{"formula": "tungsten thermal ALD on the W(110) surface by alternating WBr5 and CH3CH(CH3)OH pulses", "case": "doses: 10 Pa for 2 s then 100 Pa for 10 s, with 5 s purges", "xc": "a mean-field microkinetic model on rev-vdW-DF2 (worse than guessing on published processes)", "remark": "this model missed its lab check; no growth of W; that may be false, as this functional puts deposition too far uphill", "net W gain per ALD cycle at a substrate temperature of 100 °C [atoms/nm²]": 0.00, "net W gain per ALD cycle at a substrate temperature of 200 °C [atoms/nm²]": 0.00, "net W gain per ALD cycle at a substrate temperature of 300 °C [atoms/nm²]": 0.00, "net W gain per ALD cycle at a substrate temperature of 400 °C [atoms/nm²]": 0.00}